Q: What does r²SCAN give for the (101) facet of monoclinic Ti<sub>2</sub>V<sub>3</sub>C<sub>4</sub> (C2/m, monoclinic)?
A: The vacuum work function is 4.07 eV.